Computed values

Formula	Functional	Remark	Rate constant k_hop(25 °C) per path, second easiest direction [s⁻¹]	Rate constant k_hop(100 °C) per path, second easiest direction [s⁻¹]	Rate constant k_hop(250 °C) per path, second easiest direction [s⁻¹]	Rate constant k_hop(400 °C) per path, second easiest direction [s⁻¹]
a single Au adatom on W(100)	transition-state theory on r2SCAN+rVV10	this method missed its lab check on barriers; the program warned about an electronic state; the slab's magnetism may be an artefact	5500	260000	2.1e+07	2.4e+08